According to ωB97M-V//ωB97X-D3(BJ), the dissociative (e,2e) reaction of gas-phase InCl(NH2) leading to neutral In(NH2) and the Cl⁺ ion (remark: not checked against measurements) has a thermochemical threshold at 0 K of 15.26 eV.
According to r2SCAN + T-matrix and Boltzmann transport, As-site Ge in zinc-blende aluminum arsenide (net charge -1 per defect, number density 1 x 10^20/cm^3, scattering by free charge carriers excluded) (remark: this method missed its lab check on dopants that give free carriers; the defect's scattering is probably a little low; the change in the bonds probably reaches beyond the atoms calculated) has a lattice contribution to the thermal conductivity at 200 K of 130 W/m·K, a lattice contribution to the thermal conductivity at 400 K of 60.0 W/m·K and a lattice contribution to the thermal conductivity at 600 K of 37.0 W/m·K.